Within TASK, an As vacancy in the interfacial region of pseudomorphic In0.5Ga0.5As on InP(001) (0.8 Å into the In0.5Ga0.5As from interface 1, at a site bonded to 1 Ga + 3 In) (remark: one site in one model; one charge is only metastable; not converged with the cell's size; the same calculation in HSE06 missed its lab check) is found to have a transition level above valence band of In0.5Ga0.5As (-1/-2) of 1.17 eV and a transition level above valence band of In0.5Ga0.5As (-2/-3) of 1.23 eV.

Within hybrid DFT (HSE06), missing O atom near the interface of an Al2O3 film on In0.5Ga0.5As(110) (2.5 Å into the amorphous Al2O3 from interface 2, the lower (110) face of In0.5Ga0.5As against Al2O3, at a site bonded to 3 Al) (remark: one site in one model; one charge is only metastable; not converged with the cell's size; this method missed its lab check) is found to have a transition level above valence band of In0.5Ga0.5As (+1/0) of -0.66 eV, a transition level below conduction band of In0.5Ga0.5As (+1/0) of 1.18 eV, a transition level above valence band of amorphous Al2O3 (+1/0) of 2.75 eV and a transition level below conduction band of amorphous Al2O3 (+1/0) of 2.69 eV.